Calculated properties

Within rev-vdW-DF2, Mo((CH3)3CN) adsorbed on Mo(110) precovered with 10.7 O per nm² (1.12 nm² surface supercell) (remark: the layer rearranges into a higher form than its reference, and a lower one may exist; the layer has a lower arrangement that the search missed) is found to have a shortest adsorbate-surface Mo-Mo bond length of 2.32 angstrom, a minimum bond length from adsorbed-species nitrogen to surface molybdenum of 2.16 angstrom, a maximum C-C bond length within the adsorbate of 1.54 angstrom, a d(Mo–N) in the adsorbate of 1.98 angstrom and a d(C–N) in the adsorbate of 1.51 angstrom.